First-principles data

According to r²SCAN, V_O + F near the Al2O3/GaN(0001) interface (Al2O3/GaN interface #2 (N-polar, (000-1)), 1.1 Å on the amorphous Al2O3 side) (remark: one site in one model; shallow levels aren't counted) has a stable charge across the gap of GaN of 1 e.